Simulation summary

- Ruddlesden-Popper Ba2ZrO4(100) slab in No. 139, 4.2 Å thick film: hybrid DFT (HSE06) conduction band minimum below the vacuum level 0.9 eV
- Sr2PbSnO6 in P21/c, (010) surface, 5.9 Å film: DFT (PBEsol) conduction band minimum below the vacuum level 4.0 eV
- K3NbO2S2 in Fmm2, (110) surface, 10.3 Å film: DFT (r2SCAN) conduction band minimum below the vacuum level 2.5 eV
- vanadium dioxide(010) slab in No. 63, 10.4 Å thick film: HSEsol (remark: doubtful: this k-mesh is coarse for a metal) conduction band minimum below the vacuum level 3.2 eV
- KIrF6 in R-3m, (11-20) surface, 7.6 Å film: DFT (r2SCAN) conduction band minimum below the vacuum level 7.0 eV
- Cs1 H4 K1 Pd1(100) slab in No. 119, 6.1 Å thick film: hybrid DFT (HSE06) conduction band minimum below the vacuum level 1.1 eV
- zinc cyanamide(11-20) slab in No. 166, 9.7 Å thick film: DFT (PBEsol) conduction band minimum below the vacuum level 3.7 eV
- Br2 F1 Y1 in No. 194, nanosheet, 1 ML: rSCAN conduction band minimum below the vacuum level 3.5 eV
- scheelite-type barium tungstate(001) slab in No. 88, 6.3 Å thick film: DFT (PBEsol) conduction band minimum below the vacuum level 2.1 eV
- Mo1 N3 Y1(110) slab in No. 11, 8.9 Å thick film: mBEEF conduction band minimum below the vacuum level 4.0 eV
- F6 Mn1 Na1 Rb2, thin (100)-oriented layer, ~12 Å thick: hybrid DFT (HSE06) conduction band minimum below the vacuum level 3.6 eV
- Rb2AuCl in R-3m, (10-10) surface, 5.4 Å film: DFT (PBEsol) conduction band minimum below the vacuum level 1.9 eV